{"compound": "HO–Si(O)(O)–Si–CH3 surface dimer", "method": "r²SCAN ΔSCF with a full core hole", "Si 2p chemical shift for the left atom [eV]": 2.65, "Si 2p CLS (right atom) [eV]": 0.48}
{"compound": "ClSi–Si(CH3) dimer structure (ε = +1%)", "method": "r²SCAN ΔSCF with a full core hole", "Si 2p chemical shift for the left atom [eV]": 0.82}
{"compound": "surface of H3CO–Si–Si(O)–H dimers strained by +1.5%", "method": "VASP (PBE, half hole)", "Si 2p chemical shift for the left atom [eV]": 0.61, "Si 2p CLS (right atom) [eV]": 0.42}
{"compound": "HO-Si(O)(O)-Si-CCH dimer structure at ε = +1%", "method": "VASP (PBE, initial state)", "Si 2p chemical shift for the left atom [eV]": 1.27, "Si 2p CLS (right atom) [eV]": 0.07}
{"compound": "H2N–Si(O)–Si–OCH3 dimers at +1% strain", "method": "Quantum ESPRESSO (PBE, equivalent core)", "Si 2p chemical shift for the left atom [eV]": 0.96, "Si 2p CLS (right atom) [eV]": 0.73}
{"compound": "H2N–Si–CH2–Si–H dimers", "method": "r²SCAN ΔSCF with a full core hole", "Si 2p chemical shift for the left atom [eV]": 0.84, "Si 2p CLS (right atom) [eV]": 0.53}